r2SCAN run on Mg3AgAu12 (space group P4/mmm) finished: L* value = 85, CIELAB a* = 8, b* value = 14, CIELAB chroma = 16
r2SCAN run on Ni2SnGe (space group Pbcm) finished: L* value = 79, CIELAB a* = -2, b* value = 6, CIELAB chroma = 6
r2SCAN run on AgZn2Ga (space group Imm2) finished: L* value = 91, CIELAB a* = 2, b* value = 0.00, CIELAB chroma = 2
r2SCAN run on Pd8SnSb2 (space group C2/m, no. 12) finished: L* value = 80, CIELAB a* = 0.00, b* value = 6, CIELAB chroma = 6
r2SCAN+rVV10 run on Y6Se5 (space group C2/m) finished: L* value = 80, CIELAB a* = 1, b* value = 21, CIELAB chroma = 21
r2SCAN run on CsCl-type nickel beryllide finished: L* value = 80, CIELAB a* = -1, b* value = 3, CIELAB chroma = 3
r2SCAN+rVV10 run on Ba2PtAuAs2 (space group P-6m2, no. 187) finished: L* value = 68, CIELAB a* = -3, b* value = 8, CIELAB chroma = 8
r2SCAN run on SrCdGa3 (space group I-4m2, no. 119) finished: L* value = 82, CIELAB a* = 1, b* value = 2, CIELAB chroma = 2
r2SCAN run on RuSi (space group Immm) finished: L* value = 69, CIELAB a* = 1, b* value = -3, CIELAB chroma = 3
r2SCAN run on Ni6Ge2P (space group P-62m, no. 189) finished: L* value = 80, CIELAB a* = 0.00, b* value = 6, CIELAB chroma = 6
r2SCAN run on HfNi2B4 (space group Immm) finished: L* value = 76, CIELAB a* = 2, b* value = 8, CIELAB chroma = 9
r2SCAN+rVV10 run on EuIn2As2 (space group P6_3/mmc, no. 194) finished: L* value = 68, CIELAB a* = -2, b* value = -7, CIELAB chroma = 7
r2SCAN run on CoIr3 (space group I4/mmm) finished: L* value = 88, CIELAB a* = -1, b* value = -1, CIELAB chroma = 1
r2SCAN run on Y4Ru3Zn (space group P4/mmm) finished: L* value = 77, CIELAB a* = 0.00, b* value = 8, CIELAB chroma = 8
r2SCAN run on Y3Pt7Si4 (space group C2/m, no. 12) finished: L* value = 73, CIELAB a* = 0.00, b* value = -3, CIELAB chroma = 3
r2SCAN run on SrMg5Zn2 (space group Immm, no. 71) finished: L* value = 88, CIELAB a* = 1, b* value = -1, CIELAB chroma = 1
r2SCAN run on Zr4CrZn3 (space group P4/mmm, no. 123) finished: L* value = 77, CIELAB a* = 1, b* value = 0.00, CIELAB chroma = 1
r2SCAN run on TiCuSn2 (space group P4/nmm, no. 129) finished: L* value = 80, CIELAB a* = 1, b* value = 2, CIELAB chroma = 2
r2SCAN+rVV10 run on PdAuTe4 (space group P2/m, no. 10) finished: L* value = 88, CIELAB a* = 0.00, b* value = 3, CIELAB chroma = 3
r2SCAN run on MoNiSi (space group P2_1/m, no. 11) finished: L* value = 77, CIELAB a* = -1, b* value = 6, CIELAB chroma = 6
r2SCAN+rVV10 run on Y8AgGe3Te4 (space group R-3m) finished: L* value = 67, CIELAB a* = 0.00, b* value = 4, CIELAB chroma = 4
r2SCAN run on VW2MnB4 (space group Pmm2) finished: L* value = 78, CIELAB a* = -1, b* value = 4, CIELAB chroma = 4
r2SCAN run on NbVZn4 (space group F-43m, no. 216) finished: L* value = 79, CIELAB a* = 1, b* value = 0.00, CIELAB chroma = 1
r2SCAN run on Pd15Cu4In (space group P4/mmm, no. 123) finished: L* value = 85, CIELAB a* = 0.00, b* value = 3, CIELAB chroma = 3